Calculated properties

According to DFT-r2SCAN, CoRuVSi₃ in R3m (at 12 GPa) has a change in volume of -5.428 %.
At the DFT-HSE06 level, Ta₂BaK₂O₇ in I4/mmm (at 4 GPa) shows a change in volume of -3.432 %.
At the DFT-r2SCAN level, Sn7Ge3PbSi in P3m1 (at 3 GPa) shows a change in volume of -5.303 %.
At the DFT-r2SCAN level, Al₃CoTi₂ in R3̄m (at 8 GPa) shows a change in volume of -4.919 %.
According to HSE06+D3, GaSF in R3m (at 6 GPa) has a change in volume of -12.25 %.
According to DFT-HSE06, Zn₂HgMg₂Te₅ in R3m (at 1 GPa) has a change in volume of -2.284 %.
According to DFT-r2SCAN, GeSi3 in P3m1 (at 2 GPa) has a change in volume of -2.067 %.
At the DFT-r2SCAN level, WFr₂OCl₅ in I4mm (at 4 GPa) shows a change in volume of -17.30 %.
According to DFT-PBEsol, CaMg2Sb2 in P-3m1 (at 8 GPa) has a change in volume of -13.17 %.
According to DFT-HSE06, calcite calcium carbonate (at 8 GPa) has a change in volume of -8.346 %.
At the DFT-r2SCAN level, Si7C in P-4m2 (at 10 GPa) shows a change in volume of -7.425 %.
At the DFT-r2SCAN level, ZnCo₄ in I4/m (at 12 GPa) shows a change in volume of -5.472 %.
At the r²SCAN+rVV10 level, MoZrSe₃Te in P3m1 (at 1 GPa) shows a change in volume of -2.660 %.
At the DFT-r2SCAN level, Ga5P2As2Sb in R3m (at 1.5 GPa) shows a change in volume of -1.970 %.
According to DFT-r2SCAN, Hf2In2N in R-3m (at 8 GPa) has a change in volume of -5.715 %.
At the DFT-HSE06 level, SnGe₅Se₅Te in P3m1 (at 0.5 GPa) shows a change in volume of -1.480 %.
At the DFT-r2SCAN level, ordered AlAs₀.₅Sb₀.₅ in P3m1 (at 0.5 GPa) shows a change in volume of -0.773 %.
According to DFT-r2SCAN, Al5P4As in I-4m2 (at 1 GPa) has a change in volume of -1.103 %.
According to DFT-r2SCAN, SnTi₂ in P6₃/mmc (at 12 GPa) has a change in volume of -7.904 %.
At the r²SCAN+rVV10 level, Nb₃Se₂Te₄ in P3m1 (at 1 GPa) shows a change in volume of -2.925 %.
According to DFT-r2SCAN, CaSrRbO₆I in R3 (at 5 GPa) has a change in volume of -6.750 %.
At the DFT-HSE06 level, Ga₃CuAs₂Se₂ in P4̄m2 (at 1.5 GPa) shows a change in volume of -2.069 %.
At the DFT-r2SCAN level, Cd₄BeS₅ in I4̄ (at 1 GPa) shows a change in volume of -1.437 %.
According to DFT-r2SCAN, GaInLi₂Se₄ in I4̄ (at 6 GPa) has a change in volume of -11.69 %.